Computed values

Si–N bond cleavage in SiF₃-NHBH₂ (a cluster model of SiBN) by HF in aqueous solution, 3 additional explicit H₂O, etchant at 1 mol L⁻¹, associative reaction path / ωB97M-V/SMD//B3LYP-D4 (remark: this method missed its lab check; ωB97M-V's Si-N barriers are far below those from measured etch rates) / ΔG‡(25 °C, largest rise from reactants or any earlier minimum): 43.5 kJ/mol / log10 of the per-bond transition state theory rate in s⁻¹ at 25 °C in 1 M etchant: 5.2 / log10 of the dilute-limit bimolecular TST rate constant per bond in M⁻¹ s⁻¹ at 25 °C: 5.2
c-BN, Mg_B defect, charge 0, spin 1/2, about C3v symmetry, nucleus: N with 3 B at 1.53 Å and 1 Mg at 1.87 Å, with the most spin / HSE06 / ¹⁴N Fermi contact hyperfine constant: 21.4 MHz / ¹⁴N dipolar HFCC A_dip (A∥ = A_iso + 2A_dip): 24.8 MHz / CQ(¹⁴N): 1.11 MHz / asymmetry parameter η: 0.00 / Voronoi spin population of the atom: 0.434 electrons / net s-electron spin within the atom's projector augmented-wave sphere: 0.014 electrons
amorphous In-Zn-O with In:Zn = 2:1, In atom (neighbours O at 2.14, 2.14, 2.21, 2.23, 2.26 and 2.29 Å; nearest metal Zn at 3.02 Å; 4.92 Å from the defect) at an O vacancy with one H 3.3 Å away (charge 0; as H on metal; the missing O was bonded to 1 In and 2 Zn; the metals nearest to the vacant site are In at 2.0 Å, In at 2.0 Å, In at 2.6 Å, In at 2.7 Å and In at 3.8 Å) / LAK on r2SCAN geometries (remark: not checked against measurements; a learned potential made the glass; it may ionize in a larger cell; the isotropic part lacks core polarization; this form is never the stable one in HSE06) / isotropic hyperfine constant A_iso of ¹¹⁵In: 78.0 MHz / smallest-magnitude principal value of the ¹¹⁵In hyperfine tensor: 75.0 MHz / principal value of A(¹¹⁵In) with the second-largest magnitude: 75.0 MHz / A_max(¹¹⁵In) (hyperfine principal value of largest magnitude): 85.0 MHz
clausthalite (PbSe), Nᵢ defect / HSE06 (remark: a lower state may be missing; a further charge may be stable; this method missed its lab check) / highest stable defect charge state: 0.00 e / lowest stable defect charge state: -1 e
AlN, Re_Al defect, net spin moment: 1 μB for charge +3, 2 μB for charge +2 / HSE06 / generalised configuration coordinate offset ΔQ between the +3 and +2 charge states: 1.26 amu^½ Å / maximum atomic displacement between charge states +3 and +2: 0.08 Å
ZrF₄ (β polymorph), (1̄11) surface, reaction Zr(C2H5)3* + F* + Zn(C2H5)2(g) → Zr(C2H5)4* + ZnF(C2H5)(g) at a top Zr atom (originally bonded to 6 F), 1.80 nm² surface cell / RPBE//r2SCAN+rVV10 (remark: not checked against measurements) / reaction energy of ligand uptake: 1.79 eV
o-HfO₂ (space group No. 29), La_Hf defect, charge +1, spin 1, about C1 symmetry, nucleus: Hf with 7 O at 2.03 to 2.26 Å, 8.28 Å from the atom with the most spin / HSE06 (remark: a lower, rearranged state exists; the defect's images may have set the spin's place; the electron may be partly the host's own; the isotropic part lacks core polarization) / ¹⁷⁷Hf isotropic hyperfine parameter a_iso: 6.39 MHz / dipolar ¹⁷⁷Hf hyperfine coupling constant T (A∥ = a_iso + 2T): 2.53 MHz
(101) surface of α-cristobalite SiO₂ with a single-silanol density of 4.9 nm⁻², C atom (in C8H17CoN2; bonded to 2 N and C) of the adsorbed product of the step O-H* + Co(iPr-amd)2 → O-Co(iPr-amd)* + HiPr-amd (iPr-amd = N,N'-diisopropylacetamidinato), adsorbed at a surface density of 0.61 × 10¹⁴ per cm² / r2SCAN ΔSCF on r2SCAN+rVV10 geometries (remark: its lab check passed, but had no case like this; the product may have lower forms; less sure, as electrons probably drifted into a level that the hole pulls down) / C 1s BE (vs. E_vac of the adsorbate-free surface, one-point calibration to experiment): 291.97 eV
reduced-density amorphous InGaZnO₄ (ρ = 4.75 g cm⁻³), O atom (bonded to 2 In and 1 Zn; to 2 In, 1 Ga and 1 Zn without the defect; 2.49 Å from the defect) at an O vacancy (charge +2; the missing O was bonded to 1 In and 3 Zn; nearest metals Zn at 2.0 Å, Zn at 2.5 Å, In at 2.5 Å, Zn at 2.9 Å and Zn at 3.2 Å) / r²SCAN (remark: such values missed their lab check; a learned potential made the glass) / C_Q(¹⁷O): 5.48 MHz / electric field gradient asymmetry parameter: 0.57
the aqueous cleavage of the Si-O bond of Si(OH)3-OSi(CH3)3 (a cluster model of a silylated oxide or low-k film) by HF with H3O⁺, 3 further explicit waters, etchant at 1 mol/L, its parts already together, associative path / ωB97M-V/SMD//B3LYP-D4 (remark: this method missed its lab check) / Gibbs energy of the third reaction intermediate (adduct) minus the summed Gibbs energies of the individual reactants at 25 °C: 29.3 kJ/mol / G(TS4) − G(separated reactants) for Si-O cleavage at 25 °C: 34.0 kJ/mol / Gibbs free energy change from the separated reactants to the product complex at 25 °C: 13.2 kJ/mol
SiHCl₃* dissociating to SiHCl₂* and Cl* on δ-Ni₂Si(100) (b < a < c), Ni-terminated and precovered with 22.9 Ni/nm², surface cell area 1.05 nm² / rev-vdW-DF2 (remark: not checked against measurements; an adsorbed state may be short-lived; it may split as it lands) / ΔE of reaction with adsorbates at infinite separation: -2.22 eV
Cl/Si(100)-(2×1) with Cl-Si-Si-Cl dimers, etch step (*Si)2(*SiCl)SnCl → the surface without it + SnCl2(g) (SnCl2 leaving, with its neighbour's Cl; Sn in place of the reacting Si atom), 1.18 nm² surface cell / r2SCAN+rVV10 (remark: its k-points omit Γ, so the gap may be too wide) / vacuum-aligned HOMO level of the starting slab: -6.24 eV / slab LUMO energy vs. vacuum before the reaction step: -4.77 eV
the aqueous oxidation of the Si-C bond of Si(OH)2F-CH3 (a cluster model of a low-k organosilicate) by HO2⁻, 3 further explicit waters, etchant at 1 mol/L, multistep oxidation / B3LYP-D4/C-PCM (remark: this method missed its lab check) / Gibbs free energy increase at 25 °C between the two points that define the ωB97M-V barrier: 116.9 kJ/mol
hydroxylated rutile SnO2(110), with 4.7 terminal OH and 4.7 bridging OH per nm², surface O atom (bonded to H and Sn, and to Zn of the adsorbate; 0.1 Å above the adsorbate-free surface's top heavy atom) beside the adsorbed product of the step O-H* + ZnEt2 → O-ZnEt* + C2H6, coverage 0.78 per nm² / r2SCAN on r2SCAN+rVV10 geometries (remark: the product may have lower forms) / O Bader charge (ground state): -1.29 e / Bader charge on core-ionised O, counting the hole's positive charge: -0.82 e
1T-HfS₂-monolayer-supported Pd4 cluster, lowest-energy structure found, unreacted with the surface / HSE06+D3(BJ)//r2SCAN+rVV10 (remark: the same calculation in r2SCAN+rVV10 missed its lab check) / per-atom dissociation energy of the supported cluster into isolated adatoms: -0.28 eV / E_bind per atom, free-atom reference (positive = stable): 3.00 eV
wurtzite GaN (space group P63mc), Mn on Ga's site next to a vacancy of Ga, charge +2, spin 5/2, about Cs symmetry, nucleus: Mn with 4 N at 1.68 to 1.87 Å, part of the defect and with the most spin / r2SCAN on HSE06 geometries (remark: a state with opposed spins is lower; the ground state is unsure) / Voronoi spin population of the atom: 1.959 electrons